Computed values

Task: estimate the rev-vdW-DF2 result for CH2CHI adsorbed on the Cu(111) surface.
Answer: shortest bond from adsorbate I to surface Cu 2.75 Å, C-H bond length within the adsorbate 1.09 Å, C-C bond length within the adsorbate 1.33 Å and C-I bond length within the adsorbate 2.12 Å